AlCl3 adsorbed on Al/Ni-terminated NiAl(110) precovered with 1.2 iPr-dad per nm², 1.64 nm² cell, iPr-dad: 1,4-diisopropyl-1,4-diazabutadiene by r²SCAN+rVV10//rev-vdW-DF2 (remark: the same calculation in rev-vdW-DF2 missed its lab check on clean surfaces) -> adsorption energy (negative if bound) -2.24 eV
adsorbed Cl on CH2CHCH2-precovered (2.5 nm⁻²) Si-terminated IrSi(011) (cell axes ordered b < a < c), 1.57 nm² cell by r²SCAN+rVV10//rev-vdW-DF2 (remark: the same calculation in rev-vdW-DF2 missed its lab check on clean surfaces) -> adsorption energy (negative if bound) -3.18 eV, change in adsorption energy from the clean surface (positive if weaker) 0.62 eV
ZnEt2 adsorbed on fluorinated rutile GeO2(110), with 5.6 terminal F and 5.6 bridging F per nm², coverage 0.93 per nm², intact by rev-vdW-DF2//r²SCAN+rVV10 (remark: not checked against measurements; the gap nearly closes, so it's sensitive to the cell and method; depends on the slab's thickness) -> adsorption energy (negative if bound) -0.97 eV
N2 adsorbed on Al/Cu-terminated η2-CuAl(001) (axes b < c < a) by rev-vdW-DF2 (remark: this method missed its lab check) -> adsorption energy (negative if bound) -0.20 eV, formation energy (against NH3(g) and H2(g)) 1.48 eV